Crystal  Space group  Method  Result
tetragonal AlCa2Ni4Si3  P-4m2  DFT (r2SCAN)  volume 15.3 Å³/atom
monoclinic Au2Bi2Pd  C2/m  DFT (r2SCAN)  states at the Fermi level per eV per atom of its element (Pd 4d) 0.29; states at the Fermi level per eV per atom of its element (Au 5d) 0.10; states at the Fermi level per eV per atom of its element (Bi 6s) 0.034; states at the Fermi level per eV per atom of its element (Bi 6p) 0.63